a mean-field microkinetic model on RPBE//rev-vdW-DF2 (worse than guessing on published processes) predicts that deposition of molybdenum on Mo(110) by thermal ALD cycles of MoO2(CH3COCHCOCH3)2/B2H6 (doses: 10 Pa for 2 s then 100 Pa for 10 s, with 5 s purges, acac: acetylacetonate) (remark: this model missed its lab check; the model has no sink for the precursor's carbon, so any that stays limits growth; no growth of Mo, with solid MoB2 favoured; that may be false, as this functional puts deposition too far uphill) has a net Mo growth per cycle (100 °C) of 0.00 atoms/nm².